Calculated properties

At the r²SCANh level, tetragonal Sr₂₄Ti₇GeO₄₀ (space group No. 119) shows a volume of 15.0 Å³/atom. According to the study of adsorption in the RPA (on RPBE's orbitals and structures), the (001) orthorhombic Ca₂CuAg surface (space group No. 38) has an energy of CO on one atom less that at its best other site, in the RPA of 0.15 eV. At the r²SCAN+rVV10 level, monoclinic BaCaCl₄ (space group No. 13) shows a computed band gap of 6.03 eV. According to r2SCAN, B2 IrGa has a spin polarisation of the current, negative for the minority spin of 0.00 %, a lowest plasma frequency of any direction of 4.84 eV, a highest plasma frequency of any direction of 4.84 eV, a resistivity times mean free path of 18.9 10⁻¹⁶ Ω m², a resistivity times mean free path, along the best axis of 18.9 10⁻¹⁶ Ω m² and a resistivity times mean free path, along the worst axis of 18.9 10⁻¹⁶ Ω m². At the r²SCAN+rVV10 level, the neutral cadmium vacancy in zinc-blende cadmium monosulfide (space group No. 216) shows a change of the net moment by a vacancy of 0.00 μB. According to r2SCAN, the (0001) surface plane of hexagonal MoGe₂ (molybdenum digermanide) (space group No. 180) has a work function of 4.31 eV. According to r2SCAN, rhombohedral Mg₃RuO₆ (space group No. 146) has a largest atomic moment of 1.12 μB, a magnetisation of 0.23 T, a size of the spin polarisation at Fermi level of 100 % and a lead of parallel spins over the best other order of 42 meV per magnetic atom. According to r2SCAN, the (10-11) surface of Mn2Fe3Ge (space group P63/mmc) has a work function of 3.89 eV. At the r²SCAN, against HSE06's band edges level, the hydrogen interstitial in monoclinic Sr₆Si₂O (space group No. 14) shows a defect's donor level, below the conduction-band bottom of 0.06 eV, a defect's deepest level, from the nearer band edge of 0.06 eV, a defect's acceptor level, above the valence-band top of 0.52 eV and a formation energy of interstitial H⁺ at the valence-band top of -0.65 eV. According to PBEsol, the (331) surface of CeIr2 (space group Fd-3m) has a work function of 3.62 eV. According to RPA, on RPBE's structures, the (111) surface of RuBe4Zn (space group F-43m) (sites: 1) has an adsorption energy of CO in the RPA of -1.64 eV. At the r2SCAN level, the (010) orthorhombic SrCaZn₂ surface (space group No. 26) shows a work function of 2.68 eV.